DFT results

[HSE] cubic perovskite STO, Mo-on-Sr substitution: closest molybdenum–oxygen distance, charge state +1 = 1.99 angstrom, off-centre displacement of the Mo atom at charge +1 = 0.91 angstrom